{"compound": "interstitial N solute at the (101) twin grain boundary in C54-type TiSi2", "system": "2.49 solute atoms per nm², axes named a < b < c", "method": "r²SCAN", "shortest N-Si distance [Å]": 1.85, "shortest N-Ti distance [Å]": 2.10, "Bader charge of the N solute [e]": -2.38, "expansion normal to the boundary, relative to the clean one [Å]": 0.13}